At the r2SCAN meta-GGA level, P at the interface of a Σ13 (320)[001] symmetric tilt bicrystal of fcc Cu (substituting for Cu, 4.34 solute atoms per nm²) (remark: the solute changed the boundary's structure) shows a shortest P-Cu contact of 2.24 angstrom, a net Bader charge of the P solute atom of -0.62 e and an expansion normal to the boundary relative to the clean boundary of -0.10 angstrom.